| Compound | Space group | System | Method | Remark | Result |
|---|---|---|---|---|---|
| NiCl2(10-14) slab | - | reaction NiI* + Cl* → Ni vacancy + NiClI(g) at a top Ni atom (originally bonded to 5 Cl), 1.44 nm² cell | ωB97M-V//r2SCAN+rVV10 | not checked against measurements | desorption energy of the etch product 3.41 eV |
| NO* on Ru(10-15) | - | - | rev-vdW-DF2 | - | zero-point energy change on adsorption 0.05 eV; net Bader charge on the adsorbate -1.08 e; work function change on adsorption (one adsorbate per 1.35 nm²) 0.07 eV; highest harmonic wavenumber of the adsorbate 685 cm-1 |
| diamond cubic Si | Fd-3m | C on Si's site next to In on Si's site, charge -1, C3v symmetry, local vibrational mode: the 2nd highest of 2 | PBEsol at r2SCAN's lattice | - | harmonic wavenumber (64-site cell, one k-point) 537 cm-1 |
| dissociation of adsorbed SiH3SiH2 into adsorbed SiH3 and SiH2 on the Si-terminated (112) surface of tetragonal MoSi2 | - | - | harmonic transition-state theory on optB88-vdW//rev-vdW-DF2 | the same calculation in rev-vdW-DF2 missed its lab check on barriers | log10 of the forward rate constant in s⁻¹ (200 °C) 5.6; log10 of the forward rate constant in s⁻¹ (300 °C) 6.8; log10 of the forward rate constant in s⁻¹ (400 °C) 7.7; log10 of the backward rate constant in s⁻¹ (300 °C, per site at unit coverages) 3.3 |